1,3-CHD on Ru(0001) with 2.9 preadsorbed CH2CHCH2 per nm² (1.02 nm² cell, chd: 1,3-cyclohexadiene) was studied in rev-vdW-DF2, where its shortest bond from adsorbate C to surface Ru equals 2.15 Å and its longest C-C bond length within the adsorbate equals 1.53 Å.